Simulation summary

Crystal, System, Functional, Remark, Reaction enthalpy at 298 K [eV]
reaction Sc(Me-amd)3(g) + SiHCl3(g) → ScSi(s) + 4 C2H2(g) + 4 HCN(g) + 13/2 H2(g) + N2(g) + 3 HCl(g), "Me-amd: N,N'-dimethylacetamidinate", ωB97M(2) with measured sublimation enthalpies and rev-vdW-DF2's formation energy of the solid, the same calculation in ωB97M-V missed its lab check, 19.59
the reaction 1/2 [Cu(Me-amd)]2(g) → Cu(s) + CH3NCCH2(g) + HCN(g) + 3/2 H2(g), "Me-amd: N,N'-dimethylacetamidinate", ωB97M(2) with measured sublimation enthalpies, the same calculation in ωB97M-V missed its lab check, 2.96
reaction Ru(tmm)(CO)3(g) + Al(CH3)3(g) → RuAl(s) + 2 CH3CCH(g) + 3 CO(g) + 3/2 H2(g) + CH4(g), tmm: trimethylenemethane, ωB97M(2) with measured sublimation enthalpies and rev-vdW-DF2's formation energy of the solid, the same calculation in ωB97M-V missed its lab check, 3.57
reaction 1/2 Co2(CO)8(g) + 2 O2(g) → Co(s) + 4 CO2(g), -, ωB97M-V with measured sublimation enthalpies, this method missed its lab check, -11.22